Calculated properties

crystal  method  remark  decadic logarithm of the reaction rate constant in cm³ per molecule per second at 100 °C in the high-pressure limit  decadic logarithm of the reaction rate constant in cm³ per molecule per second at 200 °C in the high-pressure limit  decadic logarithm of the reaction rate constant in cm³ per molecule per second at 300 °C in the high-pressure limit  decadic logarithm of the reaction rate constant in cm³ per molecule per second at 400 °C in the high-pressure limit
reaction of WBr5 with CH3OH to form W(CH3O)Br4 and HBr in the gas phase  transition-state theory with Eckart tunneling on PBE0-D3(BJ)//ωB97X-D3(BJ)  the same calculation in ωB97M-V missed its lab check on rates; strong spin-orbit coupling is left out  -14.4  -14.4  -14.4  -14.4